[PBEsol] monoclinic ZnMnTe2 (zinc manganese telluride) in Cm: average Zn-site bond length (4 nearest neighbors) = 2.629 Å